r2SCAN predicts that the ruthenium tantalum oxide RuTaO4 [C2/m, monoclinic] has a shear modulus of 83 GPa and a Young's modulus of 223 GPa.